First-principles data

When Al_Zr in cubic Al3Zr (space group Pm-3m, no. 221) is calculated with RPBE + dilute-defect thermodynamics (remark: not checked against measurements), the low-temperature effective formation energy at exact stoichiometry is 1.34 eV.